Computed values

DFT (r2SCAN) predicts that a Ru (20$\bar{2}$3) GB with C and S co-segregated to interstice 2 and the compressed substitutional site respectively has a ΔE$_{seg}$ per defect of -1.14 eV, an excess volume per unit area of 0.757 Å and a specific resistance of 0.9493 fΩ m².